First-principles data

Q: What does r²SCAN+rVV10 give for an unsupported (101) nanosheet comprising 5 cationic layers of t-HfO2 (P42/nmc) (reference cell for hkl: 3.6 × 3.6 × 5.2 Å, adsorbate loading per face: 2 H2O per 45 Å²) (remark: this method missed its lab check; the bare film is only metastable; it may have no barrier to the lower form; only metastable)?
A: The integral adsorption energy per H2O, starting from the uncovered film (negative for exothermic uptake) is -1.604 eV.

Task: estimate the r²SCAN-D4//ωB97X-D3(BJ) result for the gas-phase silylation Nb(CH3)3Cl2 + Si2H6 → Nb(SiH3)(CH3)2Cl2 + SiH3CH3 (remark: not checked against measurements).
Answer: activation enthalpy at 298 K relative to the separated reactants on the singlet surface 126.5 kJ mol⁻¹

Task: estimate the PBEsol on HSE06 geometries result for Be on Ga's site next to a vacancy of Ga in wurtzite GaN in P63mc (charge -1, spin 3/2, about C1 symmetry, nucleus: Ga with 4 N at 1.93 to 1.97 Å, 1.93 Å from the atom with the most spin) (remark: the isotropic part lacks core polarization).
Answer: A_iso(⁶⁹Ga) -35.2 MHz and b(⁶⁹Ga) (axial hf term, A∥ = a + 2b) 1.38 MHz

Task: estimate the RPBE result for an ordered alloy with Be on 1 of 16 Mo sites in Mo in Im-3m (neutral Mo15Be cell of symmetry Pm-3m, in tension along [100], other stresses relaxed).
Answer: true stress at 12.5% tensile strain 23.1 GPa, true stress at 13.8% tensile strain 22.8 GPa and true stress at 15% tensile strain 21.5 GPa

Task: estimate the r²SCAN on HSE06 geometries result for Cl on O's site next to a vacancy of O in monoclinic ZrO2 in P21/c (charge +2, spin 1/2, on the O site with 3 Zr at a mean 2.09 Å and the O site with 3 Zr at a mean 2.09 Å, about C1 symmetry, nucleus: Zr with 6 O at 2.05 to 2.27 Å, with the most spin).
Answer: spin density integrated over the atom's Voronoi cell 0.238 electrons

Task: estimate the LAK on r²SCAN geometries result for an O atom (bonded to 2 In and 2 Zn at 1.98 to 2.35 Å) in amorphous In-Ga-Zn oxide (In:Ga:Zn = 3:2:1) (defect-free, quenched sample 3) (remark: such values missed their lab check; a learned potential made the glass).
Answer: C_Q (e²qQ/h) of ¹⁷O -2.34 MHz

Task: estimate the r²SCAN result for a Zn atom (bonded to 4 O; 3.61 Å from the defect) at interstitial H (charge +1; as a hydroxyl; nearest metals Ga at 2.4 Å, Zn at 2.5 Å, Ga at 2.5 Å, Ga at 2.6 Å and Zn at 3.3 Å) in Ga-Zn-O in the amorphous phase (Ga:Zn at. ratio 2:1) (remark: not checked against measurements; a learned potential made the glass; without the cell's charged background, about 0.2 eV higher per unit of positive charge; with the core hole its sign may differ).
Answer: initial-state zinc 1s core-electron binding energy minus its mean value in the film without defects 0.60 eV and Zn 1s binding energy shift in the initial-state approximation, relative to the same atom without the defect 0.14 eV

Task: estimate the r²SCAN ΔSCF on r²SCAN+rVV10 geometries result for a surface Co atom (bonded to H and 9 Co, and to N of the adsorbate; 0.2 Å above the adsorbate-free surface's top heavy atom) beside the adsorbed product of the step NMe2* → MeN=CH2* + H* (earlier: NMe2 is adsorbed alone) on bare Co(0001) (coverage 1.19 per nm²) (remark: its lab check passed, but had no case like this; the product may have lower forms; about the mean of a spin-split line).
Answer: Co 2p3/2 CLS relative to the substrate component 0.02 eV, Co 2p3/2 BE shift from the substrate line (initial-state part only) -0.10 eV and final-state contribution to the Co 2p3/2 core-level shift relative to the substrate peak 0.12 eV

Q: What does r²SCAN give for ZrO2 + 12.5 at.% Sc + 6.25 at.% W (cation basis), orthorhombic Pbca, antipolar (0 GPa, Zr26Sc4W2O64 quasirandom supercell, single configuration) (remark: not checked against measurements)?
A: The computed bandgap energy (counting any defect levels) is 2.8 eV.

Task: estimate the r²SCAN result for an O atom (bonded to 3 Ga; 3.50 Å from the defect) at an O vacancy (charge +2; the missing O was bonded to 3 Ga; nearest metals Ga at 1.8 Å, Ga at 2.1 Å, Ga at 2.4 Å, Ga at 2.8 Å and Ga at 3.3 Å) in amorphous-phase Ga2O3 (remark: such values missed their lab check; a learned potential made the glass; the structure isn't a minimum in HSE06; includes a lasting rearrangement of the glass).
Answer: C_Q (e²qQ/h) of ¹⁷O 5.78 MHz and quadrupolar asymmetry 0.73

Task: estimate the r²SCAN result for beryllium selenide in F-43m, no. 216 (pure shear stress on the (111) plane in the [-1-12] direction) (remark: this method missed its lab check).
Answer: theoretical shear strength at the first true-stress peak 14.3 GPa and normalized ideal shear strength τ_max/G 0.301

Q: What does r²SCAN give for P migration by the interstitial mechanism in Ti2N in P42/mnm (at rest P takes a site of N and pushes that atom out) (remark: not checked against measurements; the lowest interstitial has a host atom off its site, which may take a high barrier to reach; in the undisturbed crystal it would dissolve less, bind to vacancies more strongly and perhaps move faster; a lower path may have been missed; reaching this path from the most stable site may cost more)?
A: The E_m along [001] (no ZPE) is 0.70 eV and the E_m along [001] (with ZPE) is 0.68 eV.

Q: What does harmonic transition-state theory on r²SCAN+rVV10//rev-vdW-DF2 give for the reaction CH3CH2CH2CH2* → CH3CH2CH2CH* + H* on Al/Cu-terminated θ-CuAl2(101) (remark: the same calculation in rev-vdW-DF2 missed its lab check on barriers)?
A: The 200 °C forward rate constant, log10(k/s⁻¹) is 0.9, the 300 °C forward rate constant, log10(k/s⁻¹) is 3.0, the 400 °C forward rate constant, log10(k/s⁻¹) is 4.5 and the log10 k_b (s⁻¹ per site, unit coverages) at 300 °C is 6.5.

Q: What does DD-r²SCAN give for an As–F defect pair (As_Si–F_i) in c-elemental silicon (net magnetization 0 μB (q = +2), 1 μB (q = +1)) (remark: one charge is never the lowest (negative U); the pair isn't bound at some charges)?
A: The transition level ε(2+/+) measured from the VBM is 0.64 eV and the transition level ε(2+/+) measured down from the CBM is 0.51 eV.

Task: estimate the rev-vdW-DF2 result for a 5-layer stack of WSe2 in AbA CaC BcB CaC AbA stacking (sites lettered from the bottom, anions in capitals) (remark: not checked against measurements; sensitive to the choice of valence shells).
Answer: interlayer binding energy per unit area per interface 22.47 meV/Å^2

Q: What does RPBE on r²SCAN geometries give for a substitutional K impurity at the Si site (K_Si) in titanium carbosilicide in P6_3/mmc, no. 194 (remark: not checked against measurements)?
A: The K impurity formation energy, referenced to bulk K and bulk Si is 4.74 eV.

Task: estimate the GGA-PBEsol result for Sc on Nb's site in Nb in Im-3m (remark: this method makes the host too soft in shear; a doubtful electronic state; this method missed its lab check).
Answer: biaxial strain coefficient of the formation energy, (110) plane, tensile strain positive -19 meV/% and strain coefficient of the formation energy for uniaxial stress along [100], tension positive -12 meV/%

Q: What does BEEF-vdW on rev-vdW-DF2 geometries give for an ordered monolayer of the phosphonic acid C12H11O3P (R-PO(OH)2 → RPO3H* + H*, R = biphenyl-4-yl, H* on a surface anion) on clean AlN(10-10) (remark: this kind of calculation missed its lab check; at one density or more, protons moved, so the layer isn't quite the equation's product; at one density or more, the molecules pull a cation off the surface, and may etch it)?
A: The grafting density giving the lowest per-molecule energy (of 2.59, 3.24 and 4.32) is 3.24 molecules/nm².

Task: estimate the r²SCAN molecular dynamics result for one impact of a neutral 25 eV O atom on NH2- and NH-terminated a-Si3N4 (rearranged structure) (incidence ⊥ surface, N 1.12 Å off the incident axis at depth 4.2 Å, Si 0.41 Å off it at depth 5.2 Å, slab T = 0 K, depth from the top host atom (+ below, − above)) (remark: one trajectory, not a mean; a learned potential made the glass).
Answer: nearest-neighbor distance of the projectile at t = 0.5 fs 2.87 Å, nearest-neighbor distance of the projectile at t = 4.1 fs 2.49 Å, nearest-neighbor distance of the projectile at t = 7.8 fs 2.21 Å, nearest-neighbor distance of the projectile at t = 11.4 fs 2.11 Å, nearest-neighbor distance of the projectile at t = 15 fs 2.20 Å and nearest-neighbor distance of the projectile at t = 18.6 fs 2.25 Å

Task: estimate the optB86b-vdW on r²SCAN geometries result for vacancy-assisted Ta migration in molybdenum mononitride in Pnma, no. 62 (on the Mo site, paired with a V_Mo, axes b < c < a) (remark: not checked against measurements; the perfect host can distort, which makes this less sure).
Answer: binding energy of the solute–vacancy pair (positive values mean binding) 0.26 eV

Q: What does LAK on r²SCAN geometries give for a Ga atom (bonded to 4 O; 2.45 Å from the defect) at interstitial H (charge +1; as a hydroxyl; nearest metals Ga at 2.5 Å, Ga at 2.5 Å, In at 2.8 Å, In at 2.8 Å and Ga at 3.2 Å) in amorphous-phase InGaZnO4 (remark: such values missed their lab check; a learned potential made the glass; includes a lasting rearrangement of the glass)?
A: The ⁷¹Ga quadrupolar coupling constant C_Q is -25.2 MHz.

Task: estimate the HSE06 ΔSCF result for an O atom (bonded to 2 Si at 1.62 to 1.64 Å with an angle of 149°; 2.0 Å from the defect's centre; at the Si/SiO2 interface at the channel's lower face) at a Si dangling bond (backed by two Si and one O) with added F (charge 0; 0.1 Å into the amorphous SiO2 from the Si/SiO2 interface at the channel's lower face) in a stack of HfO2/SiO2/(001) Si heterostructure (remark: atoms' shifts narrowly missed their lab check; one small model of the interface).
Answer: O 1s XPS chemical shift from the mean line inside the amorphous SiO2 on the top face of the channel in the defect-free stack -1.03 eV

Q: What does r²SCAN+rVV10 give for ferroelectric orthorhombic (Pca2_1) HfO2(001) sandwiched between RuAl(110) electrodes under short-circuit conditions (8 cation planes thick, CsCl-type RuAl strained to fit the film, abrupt single-domain model, polarization counted from cubic fluorite, polarized from bottom to top, with one O moved from the film's outermost layer into the electrode at the bottom interface, one per 79 Å², neutral cell, planes counted from the interface that the polarization points away from) (remark: not checked against measurements)?
A: The layer-averaged cation Bader charge (cation layer 7) is 2.65 e and the layer-averaged cation Bader charge (cation layer 8) is 2.34 e.

Task: estimate the r²SCAN with half a core hole result for an O atom (neighbours Ga at 2.00 Å (which has 6 O), Ga at 2.01 Å (5 O), In at 2.09 Å (4 O), In at 2.36 Å (6 O)) in amorphous In-Ga oxide (In:Ga = 1:1) (defect-free, quenched sample 6, 1 eV broadening, energy scale calibrated to ZnO's measured peak) (remark: not checked against measurements; a learned potential made the glass).
Answer: O K-edge σ_abs at peak 1 of 3 0.92 Mb, O K-edge XAS peak cross-section (peak 2 of 3) 1.34 Mb and oxygen K-edge X-ray absorption cross section at peak 3 of 3 0.67 Mb